Calculated properties

- freestanding Hf0.5Zr0.5O2 membrane with (011) faces and 8 cation layers, derived from the monoclinic P21/c polymorph, Hf and Zr in alternate planes, with 1 × (O replaced by 2 Cl) on each face per 38 Å² cell: one-shot HSE06 on r²SCAN+rVV10 orbitals and geometries (remark: not checked against measurements; the k-mesh can miss a band edge) depth of the bulk conduction band minimum below the higher of the two surface vacuum levels 4.05 eV, χ (bulk CBM, lower-E_vac side) 4.01 eV